Simulation summary

| Formula | Symmetry | Method | Total magnetic moment per atom [μB per atom] |
|---|---|---|---|
| orthorhombic Ba(ClO4)Cl | Pmn2_1 | r2SCAN | 0.00 |